Computed values

oxidative addition (OA) of gaseous NH<sub>3</sub> to gaseous Rh(acac)(CO) giving gaseous RhH(acac)(NH<sub>2</sub>)(CO), acac: acetylacetonate / ωB97X-D3(BJ) (remark: a species has a lower, rearranged form) / q<sub>Hirshfeld</sub>(Rh) in the product 0.43 e